Simulation summary

Task: estimate the r2SCAN+rVV10 result for a C atom (bonded to H, N and C; C-N 1.35 Å, C-C 1.38 Å) of intact adsorbed pyridine on partially F-terminated AlN(0001) (three F to every four top Al atoms) (at a coverage of 1.00/nm²) (remark: the slab has an unscreened polarization field; a bond of the surface opens).
Answer: length of the C–H bond 1.08 Å and height relative to the topmost heavy atom of the surface before adsorption 1.1 Å

Q: What does r2SCAN+rVV10 give for a C atom (bonded to H and 2 C; one of 3 alike) of intact adsorbed aniline on pristine (0001) facet of hexagonal-phase La2O3 (at a coverage of 0.83/nm²)?
A: The length of the C–H bond is 1.08 Å, the shortest C-C bond distance is 1.39 Å, the largest bond length d(C–C) is 1.41 Å and the height relative to the topmost heavy atom of the surface before adsorption is 2.4 Å.

Task: estimate the r2SCAN+rVV10 result for a C atom (in C2H6In; bonded to 3 H and In; one of 2 alike) of the adsorbed product of the step O-H* + InMe3 → O-InMe2* + CH4 on GaN(0001) with three OH and one H2O per four outermost Ga atoms, one on each (at a coverage of 0.95/nm²) (remark: the slab has an unscreened polarization field; the surface is metastable, as it has a lower form; the product may have lower forms).
Answer: length of the C–H bond 1.09 Å, length of the C–In bond 2.16 Å and height relative to the topmost heavy atom of the surface before adsorption 2.7 Å

Q: What does r2SCAN+rVV10 give for a C atom (bonded to H and 2 C) of intact adsorbed Ir(acac)3 on clean Ir(111) surface (at a coverage of 0.63/nm²)?
A: The length of the C–H bond is 1.08 Å, the shortest C-C bond distance is 1.39 Å, the largest bond length d(C–C) is 1.40 Å and the height relative to the topmost heavy atom of the surface before adsorption is 5.9 Å.

Q: What does r2SCAN+rVV10 give for a C atom (bonded to 3 H and N; one of 6 alike) of intact adsorbed SiH(NMe2)3 on bare β-Si3N4(0001) (coverage 0.67 per nm²) (remark: the surface is metastable, as it has a lower form; at best metastable, as a reacted form is lower)?
A: The length of the C–H bond is 1.09 Å, the length of the C–N bond is 1.49 Å and the height relative to the topmost heavy atom of the surface before adsorption is 2.1 Å.

Task: estimate the r2SCAN+rVV10 result for a C atom (in C4H10AlO; bonded to 3 H and C; one of 2 alike) of the adsorbed product of the step O-H* + AlMe2(OiPr) → O-AlMe(OiPr)* + CH4 on hydroxylated monoclinic ZrO2 (001) facet with 7.5 μ-OH groups per nm² (at a coverage of 0.93/nm²) (remark: the product may have lower forms).
Answer: length of the C–H bond 1.09 Å, r(C-C) 1.52 Å and height relative to the topmost heavy atom of the surface before adsorption 3.0 Å

Q: What does r2SCAN+rVV10 give for a C atom (bonded to H, 2 C and Pt, and to Al of the surface) of intact adsorbed Pt(MeCp)Me3 on amorphous Al2O3 with 7.2 F atoms/nm² (at a coverage of 0.90/nm²) (remark: one small patch, and a learned potential made the glass; the surface is metastable, as it has a lower form)?
A: The length of the C–H bond is 1.09 Å, the r(C-C) is 1.46 Å, the length of the C–Pt bond is 2.41 Å, the d(C–Al_surf) is 2.29 Å and the height relative to the topmost heavy atom of the surface before adsorption is 0.5 Å.

Q: What does r2SCAN+rVV10 give for a C atom (in CHO2; bonded to H and 2 O) of the adsorbed product of the step OH* + HCOOH → O2CH* + H2O on hydroxylated rutile SnO2(110) with 4.7 terminal and 4.7 bridging OH per nm² (at a coverage of 0.78/nm²) (remark: the product may have lower forms)?
A: The length of the C–H bond is 1.10 Å, the shortest C–O bond length is 1.23 Å, the maximum bond distance r_max(C–O) is 1.29 Å and the height relative to the topmost heavy atom of the surface before adsorption is 1.1 Å.

Task: estimate the r2SCAN+rVV10 result for a C atom (in C2H5Zn; bonded to 2 H, C and Zn) of the adsorbed product of the step ZnEt2 → ZnEt* + Et* on clean Ag(111) surface (at a coverage of 0.87/nm²) (remark: the product may have lower forms).
Answer: length of the C–H bond 1.09 Å, r(C-C) 1.53 Å, length of the C–Zn bond 1.96 Å and height relative to the topmost heavy atom of the surface before adsorption 3.9 Å

Task: estimate the r2SCAN+rVV10 result for a C atom (in C5H7O2; bonded to H and 2 C) of reacted acetylacetone (enol) (split into C5H7O2 (on In) and H (on O)) on fluorinated bixbyite In2O3(111), with 3.4 bridging F per nm² (coverage 0.56 per nm²) (remark: other products may be lower).
Answer: length of the C–H bond 1.08 Å, shortest C-C bond distance 1.39 Å, largest bond length d(C–C) 1.40 Å and height relative to the topmost heavy atom of the surface before adsorption 2.1 Å

Q: What does r2SCAN+rVV10 give for a C atom (in CH3Al; bonded to 3 H and Al) of the adsorbed product of the step AlMe2* → AlMe* + Me* (earlier: AlMe3 monomer dissociates at its bond to Me) on clean W(110) surface (at a coverage of 0.88/nm²) (remark: the product may have lower forms)?
A: The length of the C–H bond is 1.09 Å, the length of the C–Al bond is 1.96 Å and the height relative to the topmost heavy atom of the surface before adsorption is 4.0 Å.

Q: What does r2SCAN+rVV10 give for a C atom (bonded to H, O and 2 C) of intact adsorbed AlMe2(OiPr) on clean Al(111) surface (at a coverage of 0.91/nm²)?
A: The length of the C–H bond is 1.10 Å, the length of the C–O bond is 1.46 Å, the r(C-C) is 1.51 Å and the height relative to the topmost heavy atom of the surface before adsorption is 3.2 Å.